DFT results

a bilayer of α-In2Se3-type Al2Se3 (fourfold side down) on α-In2Se3-type Al2Se3 (fourfold side up) in AcBbA CbBaC stacking (anion positions in capital letters, lowest atomic plane first) was studied in rev-vdW-DF2 (remark: not checked against measurements; sensitive to the choice of valence shells), where its energy relative to AcBbA BaAcB stacking equals -4.03 meV per unit cell and its interlayer spacing between the facing atomic planes equals 3.262 Å.